Computed values

r2SCAN molecular dynamics predicts that the recoil ejection of GeBr from the surface of clean Ge(100)-p(2×2) buckled-dimer surface after addition of 1.6 Br atoms per nm² (single trajectory, recoil energy 6.775 eV, whole GeBr group kicked along the outward surface normal, 3 Ge–Ge bonds to the surface, group's Ge atom 2.18 Å below the topmost atom, 1.28 nm² cell, 0 K) has a force pulling the GeBr back (at 214.81 fs) of 0.61 eV/Å and a force pulling the GeBr back (at 286.25 fs) of 0.27 eV/Å.